| crystal | case | theory | remark | result |
|---|---|---|---|---|
| zircon (ZrSiO4) | C interstitial defect (C_{i}) | DD-RSH-CAM | - | nearest-neighbour C–O distance, charge state +4 1.37 angstrom; nearest-neighbour C–O distance, charge state +2 1.22 angstrom; nearest-neighbour C–O distance, charge state 0 1.25 angstrom; nearest-neighbour C–O distance, charge state -1 1.35 angstrom; nearest-neighbour C–O distance, charge state -2 1.45 angstrom |
| amorphous Ga-Zn-O with Ga:Zn = 5:1 | Ga atom (neighbours O at 1.87, 1.87 and 1.95 Å; H at 1.57 Å; nearest metal Ga at 3.01 Å; 1.57 Å from the defect) at an O vacancy holding two H (charge +2; as one H on metal and a hydroxyl; the missing O was bonded to 2 Ga and 1 Zn; nearest metals Ga at 1.8 Å, Ga at 2.1 Å, Zn at 2.5 Å, Ga at 2.9 Å and Ga at 3.1 Å) | r²SCAN | not checked against measurements; a learned potential made the glass; without the cell's charged background, about 0.2 eV higher per unit of positive charge; with the core hole its sign may differ | initial-state Ga 1s core-level binding energy shift relative to the Ga average in the defect-free film 0.65 eV; initial-state Ga 1s core-level binding energy shift relative to the same atom in the defect-free structure 0.26 eV |
| adsorbate-free Si(111) (2×2) surface with adatoms and rest atoms | Cl atom (bonded to Si of the surface) of reacted MoO2Cl2 (split into ClMoO2 (on Si) and Cl (on Si)), adsorbate coverage of 0.65 per nm² | r2SCAN on r2SCAN+rVV10 geometries | the real surface's full reconstruction is left out; other products may be lower | ground-state partial charge on Cl from Bader analysis -0.76 e |
| F on O's site in amorphous In-Ga-Zn oxide (In:Ga:Zn = 5:1:3) | - | HISS | a learned potential made the glass; not checked against measurements; some sites trap no further electrons; some of its traps are shallow in r2SCAN, and may ionise in a larger cell | std. dev. of the charge-state transition level ε(+1/-1) over sites 0.29 eV |
| hydroxylated anatase TiO2(001), with 4.7 terminal OH per nm² | surface O atom (bonded to H and Ti, and to Mg of the adsorbate; donating an H bond to O; 0.3 Å below the adsorbate-free surface's top heavy atom; one of 2 alike) beside the adsorbed product of the step O-H* + MgCp2 → O-Mg(C5H5)* + CpH, coverage 0.78 per nm² | r2SCAN on r2SCAN+rVV10 geometries | the real surface's full reconstruction is left out; the product may have lower forms | ground-state partial charge on O from Bader analysis -1.32 e; O Bader charge (core-hole state, incl. hole charge) -0.82 e; peak-to-peak variation of the initial-state oxygen 1s shift among like atoms 0.28 eV |
| SiCl on Ti5Si3(0001) with mixed Si/Ti termination | 1.44 nm² surface supercell | RPBE//rev-vdW-DF2 | not checked against measurements; at best metastable in rev-vdW-DF2; lies above a mixture of thinner and denser layers in rev-vdW-DF2; the program warned about an electronic state | ΔE_f per adsorbate at θ = 6.3 nm⁻² (ref. SiH4(g), HCl(g), H2(g)) -0.76 eV |
| Si-O bond breaking by H3PO4(aq) in SiO2 modeled as a Si(OH)3-OSi(OSiH3)3 cluster | microsolvated by 3 extra waters, 1 mol/L etchant, associative route | LC-ωPBE-D3(BJ)/SMD//B3LYP-D4 | this method missed its lab check; the change with temperature is unreliable | log10 of the Eyring rate constant per bond (s⁻¹) at 80 °C and 1 M etchant 0.8; log10 of the Eyring rate constant per bond (s⁻¹) at 160 °C and 1 M etchant 1.0 |
| amorphous In-Ga-O with In:Ga = 1:2 | O atom (bonded to 3 Ga; 3.99 Å from the defect) at an O vacancy (charge 0; the missing O was bonded to 3 In and 1 Ga; nearest metals In at 1.7 Å, Ga at 2.1 Å, In at 2.3 Å, In at 2.4 Å and Ga at 3.0 Å) | r²SCAN | not checked against measurements; a learned potential made the glass; with the core hole its sign may differ | initial-state O 1s core-level binding energy shift relative to the O average in the defect-free film 0.38 eV; initial-state O 1s core-level binding energy shift relative to the same atom in the defect-free structure -0.05 eV |
| In-Ga-Zn oxide (amorphous, 1:1:4 metal atomic ratio) | O atom (neighbours Zn at 1.88 Å (which has 3 O), Zn at 1.99 Å (4 O), In at 2.22 Å (5 O), In at 2.39 Å (6 O); 2.98 Å from the defect) at an O vacancy (charge +2; the missing O was bonded to 1 Ga and 2 Zn; nearest metals Zn at 2.1 Å, Zn at 2.3 Å, Ga at 2.9 Å, Zn at 3.1 Å and Zn at 3.2 Å) | LAK ΔSCF on r2SCAN geometries | not checked against measurements; a learned potential made the glass; without the cell's charged background, about 0.2 eV higher per unit of positive charge | ΔBE(O 1s) relative to the O mean in the defect-free film 0.27 eV |
| bare Si(001)-2×1 surface | neutral Te atom on Si's site, surface cell area 2.36 nm² | r2SCAN+rVV10 | this method missed its lab check; a structure isn't fully relaxed; its electronic state is in doubt; may include the trapping of the dopant's carrier | layer-9-to-layer-3 segregation energy, inter-row position, negative values favour segregation -0.75 eV; energy of the atom in the fourth layer between the dimer rows relative to the ninth layer -0.69 eV |
| coherently strained Al0.25Ga0.75N on GaN(0001) | Ga atom (bonded to 3 N at 1.95 to 2.00 Å; 1.9 Å from the defect's centre; 4.1 Å into the GaN from the interface at the N face (000-1) of GaN) at an N vacancy (charge 0; spin moment 1 μB; 3.6 Å into the GaN from the interface at the N face (000-1) of GaN) in a stack | PBEsol ΔSCF on HSE06 geometries | atoms' shifts narrowly missed their lab check; one small model of the interface; the alloy is an ordered stand-in; includes a move of the unpaired electrons, which photoemission may not show | final-state relaxation contribution to the Ga 2p BE shift vs. the same atom with no defect -0.58 eV |
| N DB (neighbors: 2 Ga, 1 Al) with F added, close to the interface between Al2O3 and Al0.25Ga0.75N(0001) | 1.3 Å into the Al0.25Ga0.75N from its (000-1) nitrogen-face interface with Al2O3 (interface 2) | HISS | one site in one model; the site was built around H, so may be tight; a lower structure may be missing; the passivant doesn't stay bonded at the defect; the defect moves or rebonds away from this site; not checked against measurements | binding energy E_b referenced to an isolated F atom, positive for a bound state, with the defect charge unchanged at -1 2.76 eV; binding energy relative to an isolated F atom with the Fermi level at midgap of Al0.25Ga0.75N (positive = bound) 2.76 eV; energy gain on capture of a neutral F atom from vacuum (Fermi level at the Al0.25Ga0.75N conduction-band minimum, positive if exothermic) 4.87 eV |
| amorphous In-Ga-O with In:Ga = 1:1 | In atom (neighbours O at 2.10, 2.12, 2.13, 2.19, 2.22 and 2.45 Å; nearest metal Ga at 3.02 Å), quenched sample no. 5, free of defects | r²SCAN | not checked against measurements; a learned potential made the glass | initial-state In 1s core-level binding energy shift relative to the In average in the defect-free film 0.02 eV |
| pristine α-Al2O3(0001) | ordered monolayer of the thiol C18H38S (R-SH → RS* + H*, R = octadecyl, H* on a surface anion), packing density 2.56 molecules/nm², 1 per supercell | rev-vdW-DF2 | this kind of calculation missed its lab check; such changes were mostly too negative | work function change upon coating (vacuum level shift, no band bending) 0.81 eV |
| Al(CH3)2* on Al-terminated RuAl(100) precovered by CO* at 11.2 nm⁻² | 1.07 nm² surface supercell | optB88-vdW//rev-vdW-DF2 | the same calculation in rev-vdW-DF2 missed its lab check on clean surfaces; the layer rearranges into a higher form than its reference, and a lower one may exist; an adsorbed state may be short-lived; it binds differently on the clean surface | ΔE_ads relative to the clean surface (positive = weaker adsorption) 1.49 eV |
| reaction SiH3N(CH3)2* → N(CH3)2* + SiH3* on Si-terminated CoSi2(111) precovered with 3.4 acac per nm² | 1.49 nm² cell, acac: acetylacetonate | harmonic transition-state theory on RPBE//rev-vdW-DF2 | the surface itself rearranges; the layer rearranges into a lower form than its reference; an adsorbed state may be short-lived; it may split as it lands; the layer has a lower arrangement that the search missed; counts from the reactant's rearranged layer; the top may be too high, as its layer is in a higher form than the reactant's; may be too fast, as any rise to the separated fragments isn't counted; the reactant is unbound in this method, so this means little | log10 of the forward rate constant in s⁻¹ at 200 °C -30.0; log10 of the forward rate constant in s⁻¹ at 300 °C -23.2; log10 of the forward rate constant in s⁻¹ at 400 °C -18.4 |